Calculated properties

Q: What does r2SCAN meta-GGA give for AgYNa2I5Br (space group P1)?
A: The bulk elastic modulus is 13 GPa.

Task: estimate the DFT (PBEsol) result for AlGaAg2Zr2 (space group P-6m2).
Answer: volume 18 A^3/atom

Q: What does OFR2 give for Hf2Nb2CN3 (space group P-3m1)?
A: The mean density of states in a window of roughly ±0.2 eV centred on EF is 0.318 states/eV per atom.

Q: What does HSE06 hybrid DFT give for GaMgCr8 (space group P-1)?
A: The mean density of states in a window of roughly ±0.4 eV centred on EF is 0.469 states/eV per atom, the Hill-averaged shear modulus GH is 100.7 GPa, the VRH Young's modulus is 261.7 GPa, the maximum zone-centre vibrational frequency of the computational cell is 415.4 1/cm, the Hill-averaged Poisson ratio is 0.300 and the longitudinal sound speed in the polycrystalline material is 7.045 km s⁻¹.

Task: estimate the OFR2 result for alpha-B (+2.4% equibiaxial strain in (0001), other strain components zero).
Answer: E_strain 13.09 meV per atom and mean in-plane stress σ∥ (positive = tensile) 11.71 GPa

Q: What does MACE-MPA-0 (machine-learned potential) give for Cu5Al (space group Cmmm) (on the lattice of Ni5Al)?
A: The lowest zone-center optical phonon frequency (negative if imaginary) is 170.0 1/cm.

Task: estimate the r2SCAN meta-GGA result for AlCo3V2 (space group P4/mmm).
Answer: formation energy from the elements -0.3 eV per atom

Task: estimate the PBEsol+SOC result for MnCdS2 (space group Pmm2) (remark: not the ground state).
Answer: net magnetic moment μ 1.2 μB/atom

Task: estimate the r2SCAN+D3(BJ)-ATM result for Cd3BeSe2Te2 (space group Fmm2).
Answer: volume 28 A^3/atom

Task: estimate the DFT-LDA result for ordered Ta0.5Nb0.5Mo (space group Pm).
Answer: theoretical band gap 0.0 eV

Q: What does r2SCAN meta-GGA give for CdPtSn2O6 (space group Cmmm) (at 1.5 GPa)?
A: The unit cell dimension a is 7.474 Å, the lattice constant b is 10.32 Å, the c lattice constant is 3.236 Å, the crystallographic density Dx is 8.523 g/cm3, the average nearest-neighbor distance ⟨dNN⟩ is 2.061 Å and the min. Sn–1NN distance is 2.068 Å.

Task: estimate the DFT (PBEsol) result for CsAg2TlCl4 (space group P2/m) (remark: without LO-TO splitting).
Answer: ω_max(Γ) 200 1/cm

Task: estimate the DFT (PBEsol) result for Pb3SnS4 (space group R-3m) (remark: without LO-TO splitting).
Answer: ω_max(Γ) 233 1/cm

Task: estimate the HSE06+D3 result for ordered Zn0.75Cd0.25At2 (space group P-3m1).
Answer: maximum zone-centre vibrational frequency of the computational cell 143.1 1/cm and alloy formation enthalpy from the P-3m1 parent compounds CdAt2 and ZnAt2 6.313 meV per atom

Q: What does HSE06 hybrid DFT give for BaLaTe2 (space group P4/mmm)?
A: The theoretical band gap is 0.0 eV.

Q: What does DFT (PBEsol) give for Zr3MoSi2Ge2 (space group Pmm2)?
A: The crystallographic density Dx is 6.835 g/cm3, the average nearest-neighbor distance ⟨dNN⟩ is 2.660 Å, the unit cell dimension a is 3.760 Å, the lattice constant b is 7.552 Å, the c lattice constant is 4.887 Å and the Zr-site bond length averaged over the 12 nearest neighbours is 2.961 Å.

Q: What does r2SCAN+SOC give for Ta4Mo3 (space group P6/mmm)?
A: The mean density of states in a window of roughly ±0.2 eV centred on EF is 0.900 states/eV per atom.

In the lab, MgSe (phase not stated) shows a refractive index of 2.42 (at 589 nm).
Task: estimate the HSE06+BSE result for NiAs-type MgSe.
Answer: BSE refractive index at 589 nm 2.769

Q: What does DFT (PBEsol) give for SnHf5Se12 (space group F222)?
A: The bulk elastic modulus is 41 GPa.

Q: What does HSE06 hybrid DFT give for Al2GaIn2Sb5 (space group I-4m2)?
A: The theoretical band gap is 1.0 eV.

Task: estimate the r2SCAN meta-GGA result for B2NP (space group Pmc21) (ε_biax = +1.2% in the (001) plane).
Answer: unit cell dimension a 2.919 Å, lattice constant b 5.091 Å, c lattice constant 4.776 Å, crystallographic density Dx 3.116 g/cm3, average nearest-neighbor distance ⟨dNN⟩ 1.712 Å and min. P–1NN distance 1.913 Å

Q: What does HSE06+BSE give for YZn2SbO6 (space group R3)?
A: The BSE refractive index at 589 nm is 2.055.

Q: What does r2SCAN meta-GGA give for KVCl6 (space group R-3) (remark: doubtful)?
A: The harmonic mean of the directional hole effective masses is 2.515 m_0.

Q: What does r2SCAN meta-GGA give for K2TeO3 (space group P321)?
A: The total (electronic + ionic) dielectric constant is 7.

Q: What does DFT-LDA give for AuWHf2 (space group P4/mmm)?
A: The bulk elastic modulus is 185 GPa.

Task: estimate the DFT-LDA result for NbTiC2 (space group P-6m2).
Answer: bulk elastic modulus 242 GPa

Task: estimate the r2SCAN+D3(BJ) result for MoZrS4 (space group Pm).
Answer: min. Mo–1NN distance 2.424 Å and longest Mo–neighbour distance in the first coordination sphere 2.454 Å

Task: estimate the r2SCAN meta-GGA result for Al2Ga2N3As (space group P3m1) (P = 5 GPa).
Answer: volume change -3.417 %

Q: What does r2SCAN meta-GGA give for Pb2TeCl2 (space group P-3m1)?
A: The volume is 32 A^3/atom.

Task: estimate the r2SCAN meta-GGA result for delafossite AlAgO2 (space group R-3m) (+1% equibiaxial strain in (0001), other strain components zero).
Answer: average nearest-neighbor distance ⟨dNN⟩ 1.975 Å, min. O–1NN distance 1.929 Å and longest O–neighbour distance in the first coordination sphere 2.114 Å

Q: What does HSE03 give for full-Heusler GaCo2Fe (ε_biax = +0.8% in the (001) plane)?
A: The lowest zone-center optical phonon frequency (negative if imaginary) is 185.4 1/cm.

Q: What does BEEF-vdW give for LaNiCuZn (space group R3m) (on the lattice of YNiCuZn)?
A: The mean density of states in a window of roughly ±0.2 eV centred on EF is 0.599 states/eV per atom and the Fermi velocity averaged over the Fermi surface is 4.386 10⁵ m/s.